Simulation summary

1. triclinic SnGe3Si8 in No. 1: PET-OMat-S (machine-learned potential) Hill shear modulus 50.37 GPa, Young's modulus E in the Hill approximation 123.1 GPa, highest Γ-point phonon frequency of the simulation cell 494.2 cm-1, alloy formation enthalpy from the C2/m parent compounds GeSi2 and SnSi2 7.735 meV per atom, Hill-averaged Poisson ratio 0.222, theoretical Vickers hardness (H_v, empirical model) 7.606 GPa
2. hexagonal NbWS4 in No. 187: LDA (remark: doubtful) density of electronic states g(E) within roughly 0.4 eV on either side of the Fermi level 0.372 states/eV per atom
3. monoclinic Bi4AsTe2Se2Br in No. 8: r2SCAN+rVV10 enthalpy of formation -0.32 eV/atom
4. beta-Si3N4, neutral N self-interstitial, 28-atom cell: PBE total spin moment per cell 1 μB, maximum site-projected spin moment 0.291 μB
5. monoclinic MnFeP2S6 in No. 5, 2D sheet, 2 layers: r2SCAN+rVV10 net magnetization 0.90 μB per atom
6. trigonal NbMoSe3Te in No. 156, neutral missing Mo atom, 24-atom cell, from the pure elements: r2SCAN+rVV10 (remark: doubtful: it includes the strain energy of another functional's geometry) formation energy 5.26 eV
7. RuIr in P-3m1, (10-10) surface, 7.0 Å film: PBEsol E_surf 3.12 J/m2
8. WMoAl10 in P312, neutral Al vacancy (site 5 of 5), 36-atom cell: PBE density of electronic states g(E) within roughly 0.4 eV on either side of the Fermi level 0.284 states/eV per atom
9. NbOBrI in C2, sheet, 1 layer: HSE06 electron affinity 4.21 eV
10. rhombohedral Pt2In3Sn in No. 160, In-site Ag (site 1 of 3), 16.7% Ag: LDA density of electronic states g(E) within roughly 0.4 eV on either side of the Fermi level 0.380 states/eV per atom
11. orthorhombic GaTeCl in No. 58, 2D sheet, 3 layers: PBE+D3(BJ) ionization energy 6.45 eV
12. orthorhombic Sr2Pt5Cd5 in No. 38, neutral missing Sr atom, 36-atom cell, from the pure elements: PBEsol formation energy 2.69 eV
13. rhombohedral ordered Zn0.5Cd0.5Ge0.5Si0.5O3 in No. 146: HSE06@PBE computed band gap 4.19 eV
14. cubic ordered Al0.75In0.25Sb in No. 215: PBE0 (remark: doubtful: it includes the strain energy of another functional's geometry) alloy formation enthalpy from the F-43m parent compounds InSb and AlSb 5.687 meV per atom
15. monoclinic ordered ThSe0.5S2.5 in No. 6, 2D sheet, 2 layers: rVV10 (remark: doubtful) electron affinity 4.88 eV
16. tetragonal MgAl2 in No. 141, Al-site Si, under +1.5% of biaxial strain in the (001) plane, 1 in 16: PBEsol lattice parameter a 5.476 angstrom, unit-cell parameter c 7.468 angstrom, average of the 6 shortest interatomic distances from the doping site 2.658 angstrom, change in cell volume per atom -0.480 %
17. (11-20) rhombohedral ordered In0.8Al0.2P0.8As0.2 surface in No. 160, 6.2 Å film: MS2 (remark: doubtful: it includes the strain energy of another functional's geometry) E_surf 0.72 J/m2
18. (11-20) rhombohedral ordered In0.2Ga0.8As0.8Sb0.2 surface in No. 160, 4.1 Å film: PBEsol electron affinity 3.75 eV
19. ZrPCl in P3m1, S substituting for Cl, under +2.4% of biaxial strain in the (0001) plane, 1 in 9: MACE-MPA-0 (machine-learned potential) (remark: doubtful: it includes the strain energy of another functional's geometry) substitution energy E_sub 0.77 eV
20. corundum-type In2O3 in R-3c, (0001) surface, 7.3 Å film: HSE06@PBE computed band gap 3.03 eV [experiment: bulk In2O3 (corundum (α), R-3c): optical gap 3.7 eV]
21. AgCuAl2 in R3m, (11-20) surface, 7.2 Å film: PBE E_vac − E_F 4.27 eV
22. KPb2 in Fd-3m, neutral Pb vacancy, 24-atom cell, K-rich: PBEsol+D3(BJ) formation energy 0.78 eV
23. monoclinic GaAl6As5Sb2 in No. 8: PBEsol+D3 computed largest E_g near the Fermi energy 0.221 eV, computed HOMO-LUMO gap 0.221 eV
24. (11-20) trigonal ordered Sc0.5In0.5N surface in No. 156, 3.5 Å film: PET-OMat-S+D3(BJ) (machine-learned potential) E_surf 1.59 J/m2
25. (110) orthorhombic KMnFeAs2 surface in No. 67, 4.9 Å film: PBEsol average nearest-neighbor distance 2.447 angstrom, film thickness (nucleus to nucleus) 3.638 angstrom, minimum interatomic distance 2.238 angstrom
26. tetragonal Ti2Ag in No. 139: MACE-MPA-0 (machine-learned potential) volume 17.2 Å3/atom
27. TlSe-type TlInTe2, neutral Te self-interstitial, 32-atom cell, from the pure elements: PET-MAD-S 1.6 (machine-learned potential) formation energy 1.48 eV
28. monoclinic Cd3S2Se in No. 8, Se-site P (site 1 of 2), 1 in 6: PET-MAD-S 1.6 (machine-learned potential) substitution energy E_sub 1.99 eV
29. (110) orthorhombic Zn3SO2 surface in No. 36, 10.4 Å film: PBE0@PBE electron affinity 4.15 eV
30. TiBr3 in R-3, neutral O interstitial, 32-atom cell, Ti-rich: PBE+D3(BJ) formation energy -1.91 eV
31. Ce2O3 in P-3m1, (0001) surface, 11.9 Å film: PBEsol E_vac − E_F 2.62 eV [experiment: Ce2O3 (phase not stated): work function 3.21 eV (1700 K, effective work function, thermionic emission)]
32. monoclinic Ta5NbN6 in No. 8, Ta-site Zr (site 4 of 4), 1 in 10: PBEsol substitution energy E_sub -1.17 eV